Calculations on Ba2 Ca1 O6 Sr3 (C2/m, No. 12) with hybrid DFT (HSE06) (remark: doubtful: it includes the strain energy of another functional's geometry) yield a SrCaO2–BaSrO2 mixing energy (P4/mmm endmembers as reference) of 3.048 meV per atom.